Simulation summary

DFT-r2SCAN gives hydrogen interstitial (H_i) in a-In-Ga-Zn-O with In:Ga:Zn = 1:3:2 (charge +1 (hydroxyl), O–Ga bond lengths 1.91 and 1.94 Å, H to next O 1.67 Å) (remark: a learned potential made the glass; this method's wavenumbers just missed their lab check) a ν_O-H (harmonic) of 3069 cm-1, an interatomic distance of the O–H bond of 0.997 Å and a H Bader charge of 0.63 e. DFT-r2SCAN predicts that hydrogen interstitial (H_i) in a-In-Ga-Zn-O with In:Ga:Zn = 3:1:2 (in charge state +1, bonded as H–O(In)3 with O–In distances 2.25, 2.27, 2.51 Å, next O 2.03 Å from H) (remark: a learned potential made the glass; this method's wavenumbers just missed their lab check) has a ν_O-H (harmonic) of 3492 cm-1, an interatomic distance of the O–H bond of 0.979 Å and a H Bader charge of 0.58 e.